Simulation summary

Task: estimate the r2SCAN+U result for CaCu3HfTc3O12 [R-3].
Answer: B0 224 GPa

Q: What does r2SCAN meta-GGA give for Nb15Al3Sn2 [R32]?
A: The B0 is 165 GPa.

Task: estimate the r2SCAN meta-GGA result for Fe2WO6 [P-31m].
Answer: ρ 7.02 g cm⁻³, E_compound − E_competing phases 75 meV atom⁻¹ and cohesive energy Ec 5.71 eV atom⁻¹

Task: estimate the r2SCAN meta-GGA result for FeCoAs [F-43m].
Answer: formation energy from the elements -0.15 eV atom⁻¹

Q: What does G0W0 from HSE06 with spin-orbit coupling give for SnSbTe [R-3m] (start: HSE06)?
A: The G₀W₀ margin of the topological class is 0.38 eV, the E_inv (G0W0, negative for inverted bands) is -0.68 eV and the persistent inversion energy in the single-shot GW approximation is -0.38 eV.

Task: estimate the r2SCAN+rVV10 result for the (001) surface of BaSe2S [Cmm2].
Answer: surface energy σ 0.56 J m⁻²

Q: What does r2SCAN+rVV10 give for Nb3SbS6 [R-3m]?
A: The atomic volume is 19.6 Å³ per atom.

Task: estimate the r2SCAN+rVV10 result for Ge2TaSe4 [P-6m2].
Answer: maximum local magnetic moment 0.29 Bohr magnetons, volume magnetization μ0M 0.00 T, abs((N_↑ − N_↓)/(N_↑ + N_↓)) at EF 0.00 % and energy gain of the FM state over the most stable alternative spin configuration -11 meV per magnetic atom

Q: What does r2SCAN with spin-orbit coupling give for BiInTe2 [R-3m]?
A: The Eg (r2SCAN+SOC) is 0.13 eV.

Q: What does r2SCAN+rVV10 give for Sb3Te7 [P1]?
A: The ρ is 5.84 g cm⁻³, the E_compound − E_competing phases is 34 meV atom⁻¹ and the cohesive energy Ec is 2.65 eV atom⁻¹.

Task: estimate the HSE06 hybrid DFT result for Cu2GeO4 [C2/m].
Answer: mean altermagnetic spin-splitting energy calculated with the HSE06 hybrid functional 0.101 eV

Task: estimate the r2SCAN+U result for CaNiIn2O5 [Cmcm].
Answer: maximum local magnetic moment 1.65 Bohr magnetons, volume magnetization μ0M 0.00 T and energy gain of the FM state over the most stable alternative spin configuration -25 meV per magnetic atom

Task: estimate the r2SCAN meta-GGA result for Cu3SiO3 [P21].
Answer: magnetic moment per atom 0.00 μB/atom

Q: What does r2SCAN meta-GGA give for HfTi4As3 [Pnma]?
A: The magnetic moment per atom is 0.00 μB/atom.

Q: What does r2SCAN meta-GGA give for Au2TiSi [Pnma]?
A: The ρ is 11.69 g cm⁻³, the E_compound − E_competing phases is 150 meV atom⁻¹, the cohesive energy Ec is 4.30 eV atom⁻¹ and the total density of states (TDOS) at EF is 0.36 per eV per atom.

Task: estimate the r2SCAN meta-GGA result for Ho8Ir24B5 [R-3m] (remark: 4f moments left out).
Answer: magnetic moment per atom 0.00 μB/atom